DFT results

Calculations on the (100) surface of CoNi3Cu2 (space group Pmn21) (4.9 Å film) with PET-OMat-S (machine-learned potential) yield a surface energy γ of 2.17 J m-2.

With hybrid DFT (HSE06), we obtain for the (010) surface of Ta2Rh3 (space group Fdd2) (9.8 Å film) a calculated band gap of 0.00 eV.

With sX-LDA, we obtain for orthorhombic ZnTeMoO6 (space group P21212) a calculated minimum direct band gap of 4.164 eV.

With DFT (PBEsol), we obtain for trigonal PtSrPoO6 (space group P312) a Voigt–Reuss–Hill shear modulus of 41.85 GPa, an E_VRH of 109.2 GPa, an elastic stiffness constant C11 of 196.2 GPa, an elastic stiffness constant C12 of 98.17 GPa and an elastic stiffness constant C13 of 59.25 GPa.